Simulation summary

Q: What does r2SCAN give for Ga on Mg's site next to interstitial H in MgO (Fm-3m) (charge -2, C3v symmetry, local vibrational mode: the highest of 2)?
A: The harmonic wavenumber ν̃ is 1762 cm⁻¹, the vibrational wavenumber in the harmonic approximation using a cell with 78 sites and a single k point is 1760 cm⁻¹ and the harmonic vibrational frequency of the deuterated defect (H → D) is 1262 cm⁻¹.

Q: What does r2SCAN give for an O atom (neighbours Ga at 1.86 Å (which has 4 O), Zn at 1.91 Å (4 O), Zn at 2.00 Å (4 O), Zn at 2.14 Å (5 O); 3.31 Å from the defect) at an O vacancy with one H 3.7 Å away (charge -1; as H on metal; the missing O was bonded to 1 Ga and 3 Zn; the metals nearest to the vacant site are Ga at 1.3 Å, Ga at 1.7 Å, Zn at 2.3 Å, Zn at 3.3 Å and Zn at 3.4 Å) in In-Ga-Zn oxide (amorphous, 1:3:6 metal atomic ratio) (remark: such values missed their lab check; a learned potential made the glass; metals trap two of the electrons, and in HSE06 such forms are almost never as stable as charge +1)?
A: The ¹⁷O NMR quadrupolar coupling parameter C_Q is 2.13 MHz and the quadrupolar asymmetry is 0.67.

Q: What does PBEsol give for the band of the As-H stretch of AsH2 bonded to Si (the higher in wavenumber of 2 such; one mode per cell) at the reacting site after the step AsH3(g) → AsH2* + H* (at the two atoms of one dimer (bare Si and bare C)) on adsorbate-free Si(001)-(2x1) (A_cell = 2.4 nm²) (remark: not checked against measurements; the product may have lower forms)?
A: The IIR per cell (E ⊥ surface) is 0.4 km/mol.

Q: What does r2SCAN ΔSCF on r2SCAN+rVV10 geometries give for a surface O atom (bonded to 2 Zn, and to Mo of the adsorbate; level with the adsorbate-free surface's top heavy atom) beside intact adsorbed MoF6 on pristine (10-10)-oriented slab of wurtzite-phase ZnO (coverage 0.75 × 10¹⁴ cm⁻²) (remark: its lab check passed, but had no case like this; at best metastable, as a reacted form is lower; a bond of the surface opens)?
A: The ΔBE_initial(O 1s) vs. substrate peak is 1.38 eV.

Task: estimate the r2SCAN-D4//ωB97X-D3(BJ) result for the reactant complex of the gas-phase abstraction Ga(C2H5)3 + CF3 → Ga(C2H4)(C2H5)2 + CHF3 (doublet) (remark: not checked against measurements).
Answer: ΔH(298 K) relative to separated reactants -16.3 kJ/mol

Task: estimate the HSE06 result for interstitial B in Ga3AlP4 (P-43m) (an ordered alloy) (remark: a lower state may be missing; a further charge may be stable; this method missed its lab check).
Answer: lower end of the stable charge-state range -1 e

Q: What does ωB97X-D3(BJ) give for the TS of the protolysis RuCl2(CO)3(g) + HCOOH(g) → Ru(HCOO)Cl(CO)3(g) + HCl(g) (singlet PES)?
A: The length of the forming H–Cl bond is 1.41 Å and the Mayer bond order of the forming H-Cl bond is 0.71.

Q: What does r2SCAN give for Zr diffusing by the vacancy mechanism in HfN (Fm-3m) (Hf-site substitutional–vacancy pair, vacancy also on the Hf site) (remark: not checked against measurements)?
A: The Eb(solute–vacancy), with Eb > 0 for attraction is -0.01 eV.

Task: estimate the PBEsol result for the band of the antisymmetric C-H stretch of CH3 bonded to Si (2 modes per cell) at the reacting site after the step SiMe3(NMe2) → SiMe3* + NMe2* on clean (110) surface of molybdenum (A_cell = 1.1 nm²) (remark: the product may have lower forms).
Answer: average length of the stretching bonds 1.103 Å

Q: What does ωB97M-V//r2SCAN+rVV10 give for a neutral Ge atom on C's site in clean diamond (001) 2x1 (lateral cell area of 1.01 nm²) (remark: r2SCAN+rVV10 missed its lab check; its electronic state is in doubt)?
A: The ΔE(9→2), negative when favorable is -3.16 eV, the E_seg(9→3), inter-row site, negative = favourable is -2.64 eV, the segregation energy from layer 9 to layer 4 (between dimer rows), negative if favorable is -1.93 eV, the segregation energy to the 4th atomic layer from the 9th, under a dimer row (negative = energetically favored) is 1.68 eV and the layer-9-to-layer-6 segregation energy, negative values favour segregation is -0.09 eV.

Q: What does DD-RSH-CAM give for the point defect Br_O in B-Ta2O5 (C2/c) (site 4e (2 × Ta, mean bond length 1.91 Å)) (remark: a further charge may be stable; this method missed its lab check)?
A: The maximum stable charge state, q_max is 7 e.

Q: What does HSE06 (relaxed in HSE06) give for F on O's site in amorphous InGaZnO4 of low density (5.53 g/cm³) (at an O site originally bonded to Ga at 1.83 Å, Zn at 1.98 Å, In at 2.16 Å, Zn at 2.49 Å) (remark: a learned potential made the glass; not checked against measurements; one site in one model)?
A: The Fermi level, counted upwards from the conduction band minimum, at which the ion takes two electrons and parts into a neutral O vacancy and a distant ion (charge +1) is 0.54 eV.

Task: estimate the LAK on r2SCAN geometries result for an O atom (bonded to 3 Ga; 2.72 Å from the defect) at an O vacancy (charge +2; the missing O was bonded to 2 Ga and 1 Zn; nearest metals Zn at 2.3 Å, Ga at 2.9 Å, Ga at 2.9 Å, Zn at 3.0 Å and Zn at 3.2 Å) in a-GaZnO (Ga:Zn = 1:5) (remark: such values missed their lab check; a learned potential made the glass; includes a lasting rearrangement of the glass).
Answer: ¹⁷O NMR quadrupolar coupling parameter C_Q 5.29 MHz

Q: What does optB88-vdW//rev-vdW-DF2 give for TaCl5(ads) → TaCl4(ads) + Cl(ads) on Al-terminated Al3Ta(110), CH3CH(CH2)CH3-precovered at 3.6 nm⁻² (lateral cell area: 1.4 nm²) (remark: the same calculation in rev-vdW-DF2 missed its lab check on clean surfaces' barriers; the layer rearranges into a higher form than its reference, and a lower one may exist)?
A: The forward activation barrier from the adsorbed reactant is 0.30 eV, the transition-state energy relative to the gas-phase reactant is -0.23 eV and the transition-state destabilisation relative to the clean surface, both energies referenced to the gas (positive = less stable) is 1.80 eV.

Q: What does r2SCAN give for diffusion of the pair of substitutional Cu and a vacancy on Al sites along the Σ3 (112)[1-10] symmetric tilt grain boundary in CsCl-type RhAl (remark: not checked against measurements)?
A: The point-defect segregation energy from bulk RhAl (negative if exothermic) is 0.25 eV.

Q: What does LDA give for Ruddlesden-Popper Sr4Hf3O10 ((001) film at +2% biaxial strain, space group P21/c, the ideal Ruddlesden-Popper cell's axes a ≤ b) (remark: the same calculation in r2SCAN+rVV10 missed its lab check; the Ruddlesden-Popper cell can't hold tilts that may lower it; r2SCAN+rVV10 missed a lab check of how strain shifts anatase's soft mode)?
A: The soft phonon frequency for polarization along a is 109 cm⁻¹, the soft TO mode frequency for E ∥ b is 109 cm⁻¹, the ω_soft (E ∥ c) is 144 cm⁻¹, the proportion of the ionic dielectric response along a arising from the soft phonon is 0.31, the soft-mode fraction of the ionic dielectric constant along b is 0.31 and the soft-mode fraction of the ionic dielectric constant along c is 0.13.

Q: What does HSE06 ΔSCF give for an N atom (bonded to 1 Si at 1.80 Å and 3 Ga at 2.00 to 2.02 Å; 3.3 Å from the defect's centre; 0.5 Å into the Al0.25Ga0.75N from the interface at the N face (000-1) of Al0.25Ga0.75N) at an N dangling bond (backed by two Al and one Ga) with O in place of the N (charge 0; 1.0 Å into the Al0.25Ga0.75N from the interface at the N face (000-1) of Al0.25Ga0.75N) in a stack of SiO2/Al0.25Ga0.75N (polar faces) (remark: atoms' shifts narrowly missed their lab check; one small model of the interface)?
A: The defect-induced shift in the N 1s binding energy of the same atom is 0.13 eV.

Task: estimate the r2SCAN on r2SCAN+rVV10 geometries result for a free-standing (-111) slab of monoclinic (P21/c) Hf0.5Zr0.5O2 with 6 cation layers (Hf and Zr in alternate planes, with 2 H2O taken up on each face, doped with 1 Ti for Hf per 44 Å² cell, dopants in the second cation layer at the face with the higher vacuum level before doping) (remark: the same calculation in r2SCAN+rVV10 missed its lab check).
Answer: E_seg (vs. middle of the film, negative = favorable) 0.001 eV per Ti

Task: estimate the r2SCAN on HSE06 geometries result for the point defect Pt_i in zinc-blende GaAs (F-43m) (charge +1, spin 1/2, about C1 symmetry, nucleus: Pt with 3 As at 2.36 to 2.62 Å and 3 Ga at 2.43 to 2.73 Å, part of the defect, 2.36 Å from the atom with the most spin) (remark: transition-metal guests' couplings missed their lab check; the orbital term is left out, and may be large; in a test radical the isotropic part was over 25% off the all-electron value).
Answer: axial hyperfine parameter b for platinum-195 (defined by A∥ = a + 2b) -57.7 MHz

Q: What does rev-vdW-DF2//r2SCAN+rVV10 give for the removal of one surface atom as H2O(g) on (111) surface of cubic bixbyite In2O3, initially clean, following adsorption of 10.1 HCl nm⁻² (A = 1.78 nm² per surface cell) (remark: not checked against measurements; a rebuilt layer, which a real surface needn't reach; an upper bound)?
A: The ΔE_rem (minimum over sites found, any ligands supplied by the surface) is 1.16 eV.

Q: What does RPBE give for CuPd (Pm-3m) (under [111] uniaxial tensile stress)?
A: The σ_true (tension, ε = 1%) is 1.91 GPa, the σ_true (tension, ε = 2.5%) is 4.40 GPa, the σ_true (tension, ε = 5%) is 7.68 GPa and the σ_true (tension, ε = 7.5%) is 10.2 GPa.

Q: What does HSE06 give for the point defect Ca_Sn in rutile SnO2 (charge -1, spin 1/2, about Cs symmetry, nucleus: Sn with 6 O at 2.05 to 2.07 Å, 4.72 Å from the atom with the most spin, mean of 2 alike) (remark: the isotropic part lacks core polarization)?
A: The a_iso(¹¹⁹Sn) is 16.0 MHz and the anisotropic part (A∥ − a)/2 of the ¹¹⁹Sn hyperfine interaction is -0.97 MHz.

Q: What does rev-vdW-DF2 give for the band of the symmetric C-H stretch of CH2 bonded to two C (mixed with the symmetric C-H stretch of CH3 bonded to C; one mode per cell) at the reacting site after the step O-H* + O-Si(nPr)Cl2* → (O)2Si(nPr)Cl* + HCl (earlier: Si(nPr)Cl3 binds at O-H and loses Cl as HCl) on amorphous SiO2 with 4.1 OH/nm² (A_cell = 1.5 nm²) (remark: such values missed their lab check in r2SCAN+rVV10; one small patch, and a learned potential made the glass; the product may have lower forms)?
A: The band position (harmonic approximation) is 2944 cm⁻¹.

Q: What does binary-encounter-Bethe (BEB) theory on G0W0 levels//ωB97X-D3(BJ) give for gaseous InCl2(OH2) (name: aquadichloroindium) (remark: not checked against measurements)?
A: The E(σ_max) for electron-impact ionization is 73 eV.